Calculated properties

(001) scheelite GeO4Zr surface, 7.9 Å thick film
functional: DFT (PBE)
VBM depth below vacuum: 7.48 eV

tetragonal SiTiY [No. 129]
functional: r2SCAN meta-GGA
magnetic moment per atom: 0.16 μB per atom

Cu2Sb-type MnAlGe [P4/nmm]
functional: r2SCAN meta-GGA
magnetic moment per atom: 0.74 μB per atom
observed: saturation moment per atom = 0.567 μB (Cu2Sb type, spontaneous moment)

TiVO4 [Pc]
functional: DFT (PBE)
mean density of states in a window of roughly ±0.4 eV centred on EF: 0.352 states/eV per atom
spin polarization near the Fermi level: 91.83 %
maximum site-projected spin moment: 0.933 μB

(100) orthorhombic ClCsO3 surface [No. 31], 6.6 Å thick film
functional: HSE06@PBE
E_vac − E_CBM: 0.88 eV

tetragonal HfO8Ti3 [No. 115], neutral Ti monovacancy (site 2 of 2), 48-atom supercell
functional: DFT (PBE)
total magnetic moment per cell: 3.983 μB
maximum site-projected spin moment: 0.609 μB

tetragonal LiSbTe2 [No. 113]
functional: SevenNet-0 (machine-learned potential)
remark: doubtful: it relaxed to a cell whose proportions differ from the given one's by over 8%
compression modulus: 22 GPa

Ti3CuAl2 [P2/m], (001) surface, 6.8 Å film
functional: DFT-LDA
calculated band gap: 0.00 eV